Formula  Symmetry  System  experiment  Theory  Calculated band-gap energy [eV]
Ti2STe3  Pm  nanosheet, N = 2 layers  -  rMS-RPBEl  0.0
Sn3Te  P4/mmm  (110) surface, 6.1 Å slab  -  hybrid DFT (HSE06)  0.0
LaRhNiSnSb  P4/nmm  (100) surface, 4.4 Å slab  -  HSE12s+SOC  0.0
Ag2ZnSiSe2Te2  Fmm2  -  -  hybrid DFT (HSE06)  0.7
tin dioxide  C2/m  -  SnO2 (phase not stated): band gap 3.6 eV (macroscopic bulk)  GAM  1.1
Sb2H8IBr  P4mm  -  -  LAK  3.5
Sb4STe5  C2/m  sheet, 1 layer  -  DFT-LDA  0.5
zinc-blende ZnTe  -  -  band gap 2.25 eV (cubic, 300 K)  DFT (r2SCAN)  1.8
Ta2WCu  P4/mmm  (110) surface, 9.2 Å slab  -  DFT (PBEsol)  0.0
Mg2NiSi  P6_3/mmc  (11-20) surface, 6.1 Å slab  -  hybrid DFT (HSE06)  0.0
HNiOCl  P6_3mc  (11-20) surface, 6.6 Å slab  -  HISS  5.3
Ta3WMo2  Cmmm  (100) surface, 9.2 Å slab  -  hybrid DFT (HSE06)  0.0
YWN3  Pmc2_1  (010) surface, 17.7 Å slab  -  HISS  2.7
RhNi4Al5  P4/mmm  -  -  DFT (PBEsol)  0.0
Ta4W  I4/m  (100) surface, 3.6 Å slab  -  hybrid DFT (HSE06)  0.0
Mn3Fe  -  (0001)-oriented slab, film thickness ca. 12 Å, {0001} surface in the underlying hexagonal setting  -  HISS  0.0
Ni2AgCu5  Pmm2  (110) surface, 4.2 Å slab  -  r2SCAN+rVV10  0.0
InAl3P2As2  R3m  (11-20) surface, 8.0 Å slab  -  hybrid DFT (HSE06)  2.0
Sr3Mg2Al4  C2/m  -  -  DFT (PBEsol)  0.0
HfVAu4  P4/mmm  -  -  hybrid DFT (HSE06)  0.0
K2LiInAs2  Cmce  (110) surface, 4.9 Å slab  -  optPBE-vdW  0.5
Cu2HgGeSSe3  Cm  (010) surface, 8.0 Å slab  -  hybrid DFT (HSE06)  1.9
Fe5Ni3Ir3Ga  C2  -  -  hybrid DFT (HSE06)  0.0
beta-osmium tetraphosphide  P-1  -  band gap 0.6 eV (h, triclinic, powder, 450 to 500 K, thermal gap, twice the resistivity activation energy, resistivity vs temperature)  hybrid DFT (HSE06)  2.0